With PBEsol, we obtain for the tetragonal LaMnRuSi₂(100) surface (I4̄m2, tetragonal) (8.1 Å film) a specific surface energy of 2.00 J/m².
Calculations on the (110) face of rutile (TiO₂) (9.6 Å film) with r2SCAN+rVV10 yield a specific surface energy of 1.17 J/m². When TiO2 (rutile, P42/mnm) is measured, the mean surface energy is 2.2 J/m² (calorimetry).
With r2SCAN, we obtain for the monoclinic NbSb₂(010) surface (C2/m, monoclinic) (7.2 Å film) (remark: doubtful: it includes the strain energy of another functional's geometry) a specific surface energy of 1.31 J/m².
With PBE, we obtain for the (010) surface of In2AlP2Sb (Imm2) (6.3 Å film) (remark: doubtful: it includes the strain energy of another functional's geometry) a specific surface energy of 0.59 J/m².
Calculations on the orthorhombic GaAl₂P₃(010) surface (Imm2, orthorhombic) (11.6 Å film) with r2SCAN (remark: doubtful: it includes the strain energy of another functional's geometry) yield a specific surface energy of 1.07 J/m².
With PBE, we obtain for the (010) surface of CaSc2ZrO6 (P21/c) (5.1 Å film) (remark: doubtful: it includes the strain energy of another functional's geometry) a specific surface energy of 0.66 J/m².
Calculations on the LiNbO3-type LiTaO₃(112̄0) surface (7.8 Å film) with PBE yield a specific surface energy of 1.25 J/m².
Calculations on the rock-salt ZnO(110) surface (13.8 Å film) with PBE yield a specific surface energy of 1.38 J/m².
Calculations on the zinc-blende CdSe(110) surface (F4̄3m, cubic) (6.5 Å film) with PBEsol (remark: doubtful: it includes the strain energy of another functional's geometry) yield a specific surface energy of 0.36 J/m².
Calculations on the tetragonal Si₃C₂Ge(100) surface (I4̄m2, tetragonal) (4.9 Å film) with r2SCAN (remark: doubtful: it includes the strain energy of another functional's geometry) yield a specific surface energy of 1.57 J/m².
With PBE+U, we obtain for the monoclinic MgV₂O₆(010) surface (C2/m, monoclinic) (5.2 Å film) (remark: doubtful: it includes the strain energy of another functional's geometry) a specific surface energy of 0.42 J/m².
Calculations on the chalcopyrite LiGaSe₂(110) surface (6.2 Å film) with r2SCAN yield a specific surface energy of 0.47 J/m².